Simulation summary

CoIrAg14 [Cmmm]; PET-OMat-S (machine-learned potential) (remark: without LO-TO splitting); highest zone-center phonon frequency: 179 cm-1
W2MoCo3 [Pmm2], at 6 GPa; HSE06 hybrid DFT; computed band gap: 0.0 eV
Sb6SeS5 [P1], at 0.5 GPa; rev-vdW-DF2; density of states within about 0.4 eV of the Fermi level: 0.175 states/eV per atom
V5Te8 [C2/m]; HSE06 hybrid DFT; computed band gap: 0.0 eV
TiPd [P4/nmm]; GGA-PBEsol; density of states within about 0.2 eV of the Fermi level: 1.023 states/eV per atom; mean Fermi velocity: 2.410 10⁵ m/s; shear modulus (Hill average): 45.96 GPa; Young's modulus (Hill average): 125.8 GPa; elastic constant C11: 177.5 GPa; elastic constant C12: 159.2 GPa
Sn3Cl4Br2 [P-3m1]; HSE06 hybrid DFT; computed band gap: 2.9 eV
Mn2Al [I4/mmm], +1% biaxial strain in the (110) plane; HSE06 hybrid DFT; computed band gap: 0.0 eV
cesium hexafluoroiodate(V) (CsIF6) [R-3m]; mBJ; median energy of the optical transitions: 9.620 eV
fluorite-type magnesium fluoride; GAM; bulk modulus: 105 GPa; vs experimental value: MgF2 (rutile, P42/mnm): bulk modulus = 99.6 GPa (isothermal, converted from adiabatic, ultrasonic)
ordered TiSi0.5Ge0.5 [Pmmm], +3% shear strain between [001] and [100]; DFT-LDA; density of states within about 0.2 eV of the Fermi level: 0.579 states/eV per atom; mean Fermi velocity: 3.765 10⁵ m/s; energy relative to the unstrained cell: 2.453 meV/atom; shear stress: 1.808 GPa
Sn3WTe2S2Se4 [Pm]; r²SCAN+rVV10; density: 6.198 g/cm³; mean distance to the nearest neighbour: 2.626 Å; lattice constant a: 6.702 Å; lattice constant b: 3.645 Å; lattice constant c: 13.04 Å; β of the conventional cell: 98.79 °
Fe2Pt5Ni3 [C2/m]; MACE-MPA-0 (machine-learned potential) (remark: without LO-TO splitting); highest zone-center phonon frequency: 207 cm-1
AlSiSb [P3m1], +1.5% biaxial strain in the (11-20) plane; r2SCAN meta-GGA; energy relative to the unstrained cell: 5.131 meV/atom; mean in-plane stress, positive in tension: 2.045 GPa
Zn4Pb3Se3Te4 [R3m]; GGA-PBEsol; volume: 31 Å³/atom
Au3Pd [I4/mmm], on the lattice of Au3Cu; GGA-PBEsol; density of states within about 0.2 eV of the Fermi level: 0.309 states/eV per atom; shear modulus (Hill average): 45.88 GPa; Young's modulus (Hill average): 128.9 GPa; elastic constant C11: 259.6 GPa; elastic constant C12: 216.7 GPa; elastic constant C13: 203.3 GPa
BaSiP2O8 [C2/m], -1.6% biaxial strain in the (001) plane; GGA-PBEsol (remark: doubtful); hole mass (harmonic mean over directions): 2.228 m_e